Simulation summary

When the (110) surface plane of monoclinic CaBiS2Br (C2/m) (slab thickness = 7.7 Å) is calculated with vdW-DF3-opt2, the ionization potential is 6.20 eV.

When the neutral point defect Va_Br in a sheet of YHBrI (36 atoms per supercell) is calculated with HISS (remark: doubtful), the ionization potential is 4.55 eV.

We ran rMS-RPBEl on the (100) surface plane of orthorhombic Cs2SnBrI3 (Immm) (slab thickness = 8.6 Å) and found that its ionization potential is 4.40 eV.

When the (100) surface plane of tetragonal Cs2OsO2Cl4 (I4/mmm) (slab thickness = 14.4 Å) is calculated with HSE06, the ionization potential is 6.94 eV.

We ran optB88-vdW on a (100) film of NiSiSe (about 8 Å thick, with S for the outermost Se) and found that its ionization potential is 4.76 eV.

We ran HSE06+D3(BJ) on a 2D sheet of monoclinic BiInSb2Te6 (Pm) (number of layers: 1) (remark: doubtful) and found that its ionization potential is 5.34 eV.

We ran TASK on the (100) surface plane of monoclinic LaTl5Te4 (C2/m) (slab thickness = 9.9 Å) and found that its ionization potential is 4.00 eV.

When the (110) surface plane of monoclinic LaYS3 (P21/m) (slab thickness = 10.6 Å) is calculated with TASK, the ionization potential is 6.07 eV.

When the (010) surface of CdZnS2 (Pna21) (11.9 Å film) is calculated with vdW-DF2, the ionization potential is 6.41 eV.

We ran rev-vdW-DF2 on the (100) surface of In2GaAs3 (Cmc21) (12.3 Å film) and found that its ionization potential is 4.90 eV.

We ran HSE12 on a sheet of SnTeS4 (C2/m) (3 layers) and found that its ionization potential is 6.31 eV.

We ran HISS on the (100) surface plane of tetragonal KNa2CrO4 (I-42m) (slab thickness = 5.7 Å) and found that its ionization potential is 6.25 eV.

When the (11-20) surface of CsLuTe2 (P63/mmc) (11.0 Å film) is calculated with MS1, the ionization potential is 4.02 eV.

When the (11-20) surface plane of rhombohedral Cs4ZnAs2 (R-3m) (slab thickness = 9.2 Å) is calculated with HISS+SOC, the ionization potential is 2.77 eV.

We ran PBEsol on the (100) surface plane of orthorhombic ordered Cd0.6Zn0.4S (Imm2) (slab thickness = 5.9 Å) and found that its ionization potential is 5.90 eV.

We ran PBEsol on the (001) surface plane of tetragonal ordered PbS0.5Se0.5 (P4/nmm) (slab thickness = 12.3 Å) and found that its ionization potential is 4.38 eV.

When the (100) surface of CsRbH2Cl4 (I422) (7.2 Å film) is calculated with HISS+SOC, the ionization potential is 8.36 eV.

We ran r2SCAN+D3(BJ) on a 2D sheet of orthorhombic ordered MoS1.5Se0.5 (Pmc21) (number of layers: 4) (remark: doubtful) and found that its ionization potential is 5.90 eV.

We ran BEEF-vdW on the (100) surface plane of tetragonal KNaMoO2F4 (P4/nmm) (slab thickness = 6.0 Å) and found that its ionization potential is 7.50 eV.

When the (110) surface plane of pyrite-type SiN2 (slab thickness = 4.7 Å) is calculated with LDA, the ionization potential is 5.49 eV.

We ran LDA on the (001) surface plane of triclinic CaCO3 (P-1) (slab thickness = 6.2 Å) and found that its ionization potential is 5.89 eV.

We ran PBEsol on the (010) surface of Pb3TeO4I2 (Amm2) (8.6 Å film) and found that its ionization potential is 6.04 eV.

We ran rVV10 on a thin film exposing the (10-10) face of AlSiO3 (thickness t ≈ 8 Å (ordered-cell indices)) and found that its ionization potential is 6.11 eV.

We ran LAK on the (010) surface plane of orthorhombic ordered AgCl0.5Br0.5 (Fmm2) (slab thickness = 17.7 Å) and found that its ionization potential is 6.39 eV.